- ZnCo5Al3Si6 (C2/m, no. 12), small pair separation: SevenNet-l3i5 (machine-learned potential) interaction energy of the pair (negative for attraction) 0.150 eV